First-principles data

Q: What does r2SCAN molecular dynamics give for the recoil ejection of HfBr from the surface of HfO$_{2}$($\bar{1}$11) (monoclinic), bare then modified, O ⟶ 2 Br at 3.1 nm⁻² (kick along the outward normal to the group HfBr as a whole with ligands that it shared with its neighbours, which has 4 Hf-O, 1 Hf-Br and 1 Br-Hf bonds to the surface and whose Hf lies 2.50 Å below the highest atom, 1.31 nm² cell at 0 K, one trajectory after a recoil of 27.44 eV, the departing fragment being the kicked atoms with any ligands that hung on them, less any that have broken away)?
A: The upward displacement of the departing fragment at t = 275.31 fs is 6.52 Å.

Task: estimate the HSE06-D3(BJ)//r2SCAN+rVV10 with a ωB97M-V cluster correction result for the reaction ZrCp(NMe2)3 → Zr(C5H5)(NMe2)2* + NMe2* (dissociative adsorption) on bare α-quartz SiO2(0001), closed by siloxane bridges (1.44 nm² cell) (remark: not checked against measurements; another bond may react more easily; may be largely strain).
Answer: relative energy of the product (non-interacting reactants taken as zero) 1.99 eV